compound	space group	functional	remark	result
TiC2O6	#5	PBE	doubtful: it includes the strain energy of another functional's geometry	enthalpy of formation -1.59 eV/atom
Ti2CO2	#119	PBE+D3(BJ)	doubtful	ε(0) 19.3
Mg2ZnO3	#156	LDA	-	lattice parameter a 3.239 angstrom; length of lattice vector c 15.16 angstrom; ρ 3.908 g cm⁻³; ⟨dNN⟩ 1.952 angstrom; shortest center-to-vertex distance in the O coordination polyhedron 1.942 angstrom; maximum first-shell bond length around oxygen 1.973 angstrom
hafnium silicate	#216	PBE0	-	computed min. direct gap 7.103 eV